Mo3Ti2 [R-3m] (spin-orbit: if heavy) was studied in isotropic Eliashberg theory in r2SCAN, where its superconducting temperature by isotropic Eliashberg theory equals 2.4 K. Experiment gives Ti0.4Mo0.6 (alloy, β, Im-3m) a superconducting temperature of 1.4 K (polycrystal, quenched from 1100 °C, magnetic).